AM05 predicts that CsLi2As (R-3m) has a V/N of 27 Å3/atom. r2SCAN+SOC gives Al1 Ga3 N1 Sb3 (Pmm2) a V/N of 23 Å3/atom. PBEsol+U gives Cs5CuO2Te (P4/mmm) a V/N of 36 Å3/atom. r2SCANh+SOC predicts that Ga1 In4 P3 Sb2 (R3m) (+1.6% biaxial strain parallel to (11$\bar{2}$0)) has a V/N of 29 Å3/atom. MACE-MPA-0 (machine-learned potential) gives Co1 Ir2 Ni1 (C2/m) (uniaxially strained by +0.75% along [100]) a V/N of 13 Å3/atom. HSE06+D3(BJ) gives Pt2 S2 Se1 Te1 (Pm) a V/N of 19 Å3/atom. r2SCAN meta-GGA gives As1 Ni5 Si1 (P4/mmm) a V/N of 12 Å3/atom. DFT (PBEsol) gives Fe1 Pt2 Ru1 (P4/mmm) a V/N of 14 Å3/atom.